Simulation summary

Formula  Symmetry  Theory  Total energy of the lowest non-AM ordering minus that of the lowest AM ordering [meV per magnetic atom]
Ti2Ni  I4/mcm, #140  r²SCAN  18
Sc5Co2PdIn2  P4/mbm, #127  r²SCAN  0.6
HfFeP  Pnma  r²SCAN  25
YZr2Ti2  P4/mbm, #127  r²SCAN  2.1